Q: What does DFT-r2SCAN give for sulfur-doped P6₃mc GaN with 1.39% substitution on the nitrogen sublattice (6.1×10²⁰ dopant atoms/cm³) (without spin-orbit coupling, periodic arrangement of neutral dopant atoms, undoped bulk r2SCAN cell dimensions) (remark: the same calculation in HSE06 missed its lab check)?
A: The optical bandgap increase with EF raised rigidly in the undoped host bands to give the same electron count is 1.088 eV, the optical effective mass of the undoped host in the rigid-band approximation at the same electron concentration is 0.370 m_e and the unscreened plasma frequency ħω_p (rigid-band model of the undoped host, same electron density) is 1.51 eV.

Q: What does r2SCAN ΔSCF on r2SCAN+rVV10 geometries give for a C atom (in C2H4; bonded to 2 H and C, and to Si of the surface; one of 2 alike) of reacted C2H4 (inserted into a surface Si-Si bond) on Si(100)-(2×1), with one OH and one H on each dimer, and every OH on the same side of the row (coverage 0.85 per nm²) (remark: other products may be lower)?
A: The C 1s XPS binding energy referred to the vacuum level of the surface before adsorption and calibrated to a single measured peak is 288.57 eV.

Task: estimate the PBEsol on r2SCAN geometries result for an interstitial Mo in OSG (SiCOH) (a quarter of bridging linkages CH2) (total charge +3, EF halfway between the band edges, sample mean over cells with the metal at each cell's lowest-energy site) (remark: not checked against measurements; the glass is a bond-switching model).
Answer: solution energy relative to bulk Mo 10.15 eV and dissolution energy with respect to a free Mo atom 3.04 eV

Task: estimate the LC-ωPBE result for a Si dangling bond (backed by three Si, a centre of the Pb family) near the interface of Si(110)/SiO2 interface (0.9 Å into the Si from interface 1, total charge 0, reaction: Si• + H2O → Si-OH + H) (remark: one path at one site in one model; the bonds that change differ from those named; the released atom ends up bonded, not free; not checked against measurements).
Answer: reverse activation energy 1.15 eV

Q: What does ωB97M-V//ωB97X-D3(BJ) give for the gas-phase dissociation AlMe2(GeH3)⁺ → AlMe2 + GeH3⁺ (remark: not checked against measurements)?
A: The D(0 K) is 2.63 eV.

Q: What does transition-state theory on optB88-vdW//r2SCAN+rVV10 give for the reaction Ru(tmm)(CO)3 → Ru(tmm)(CO)2* + CO* (Ru(tmm)(CO)3 = tricarbonyl(trimethylenemethane)ruthenium) at a full inhibitor layer of hexanethiol (bound by HexSH → C6H13S* + ½ H2; 5.7 per nm²) on clean Ru(0001) (1.57 nm² slab cell, gas phase at 10 Pa) (remark: not checked against measurements; a higher saddle may lie on the way; a spectator ligand has slipped on or left its metal; the inhibitors move aside, over an unknown barrier; with estimated vibrations)?
A: The Arrhenius activation energy for reaction from the adsorbed state (250 °C) is 2.86 eV, the log10 of the rate constant from the adsorbed state in s⁻¹ at 250 °C is -15.1, the log10 of the backward rate constant (s⁻¹) at 250 °C is 3.9 and the log10 of the forward turnover frequency in s⁻¹ at 250 °C, neglecting the reverse reaction is -25.6.

Task: estimate the DFT-r2SCAN result for V_O with added N near the a-Al2O3/a-In3GaZn2O8 interface (distance from interface 1 into the amorphous In3GaZn2O8: 0.4 Å) (remark: one site in one model; not checked against measurements).
Answer: E_bind of N (isolated-atom reference, positive = stable against loss of the atom), same charge +1 with and without the atom 3.03 eV and E_bind of N (isolated-atom reference, positive = stable against loss of the atom), same charge 0 with and without the atom 3.93 eV

Q: What does PBE0-D3(BJ)//ωB97X-D3(BJ) give for gaseous ZrCp(NMe2)3 (name: (cyclopentadienyl)tris(dimethylamido)zirconium) (remark: not checked against measurements)?
A: The ionization energy without geometry relaxation is 6.77 eV and the adiabatic IE is 6.48 eV.

Task: estimate the ωB97X-D3(BJ) result for the transition state of the gas-phase reaction HfCpCl3 + cyclo[OSiH2OSiH2OSiH2OSiH2] → Hf(OSiH2OSiH2OSiH2OSiH2(cyclo[CHCHCHCHCH]))Cl3 (singlet path; second reactant: a molecular model of a siloxane ring of four Si; surface modeled: silica) (remark: another of the model's groups binds in the highest saddle, which may lie too low).
Answer: length of the forming Si–C bond 2.14 Å and Mayer bond order (MBO) of the Si–C bond being formed 0.63

Task: estimate the DFT-r2SCAN result for cubic Mo (space group Im-3m, #229) (pure shear stress on the (001) plane in the [100] direction).
Answer: true shear stress τ at γ = 21% 20.3 GPa, true shear stress τ at γ = 24.5% 22.0 GPa, true shear stress τ at γ = 26.2% 21.9 GPa and true shear stress τ at γ = 28% 21.0 GPa

Q: What does transition-state theory on HSE06-D3(BJ)//r2SCAN+rVV10 give for tricarbonyl(trimethylenemethane)ruthenium adsorbed on a full inhibitor layer of acetic acid (bound by AcOH + OH* → C2H3O2* + H2O; 4.1 per nm²) on amorphous TiO2 with 4.1×10¹⁴ OH/cm² (simulation cell cross-section 1.46 nm²) (remark: not checked against measurements; one patch of a glass that a learned potential made; with estimated vibrations)?
A: The Arrhenius activation energy Ea,des for desorption of the intact molecule, T = 250 °C is 0.79 eV, the lg(k_des/s⁻¹), molecular desorption, T = 150 °C is 8.1, the lg(k_des/s⁻¹), molecular desorption, T = 250 °C is 10.0 and the lg(k_des/s⁻¹), molecular desorption, T = 350 °C is 11.2.

Task: estimate the optB88-vdW//rev-vdW-DF2 result for the CH2CN/Co(0001) adsorption system (remark: the same calculation in rev-vdW-DF2 missed its lab check).
Answer: formation energy relative to CH4(g), NH3(g) and H2(g) 2.60 eV